transition-state theory on optB88-vdW//r2SCAN+rVV10 (no better than guessing on published processes) run on bare Mo(110) versus AlN(0001), with NH2 on three in four of the top Al atoms and NH3 on the rest, initial uptake of MoO2Cl2 after the inhibitor 3-hexyne (100 Pa; a full layer wherever it stays), precursor at 10 Pa (remark: r2SCAN+rVV10 missed its lab check on sticking probabilities; first steps on ideal surfaces, not a film's selectivity; the limits are for a further step that takes 1 s or no time; this approach missed its lab check on selectivity; uptake on AlN is rough; uptake on Mo(110) is rough) finished: lower limit of log10 r_uptake(Mo(110)) − log10 r_uptake(AlN) at 250 °C = -2.2, lower limit of log10 r_uptake(Mo(110)) − log10 r_uptake(AlN) at 400 °C = -1.5, lower limit of log10 r_uptake(Mo(110)) − log10 r_uptake(AlN) at 550 °C = -1.2, upper estimate of log10 of the uptake rate on Mo(110) relative to AlN at 250 °C = 0.7, upper estimate of log10 of the uptake rate on Mo(110) relative to AlN at 400 °C = 0.8, upper estimate of log10 of the uptake rate on Mo(110) relative to AlN at 550 °C = 0.6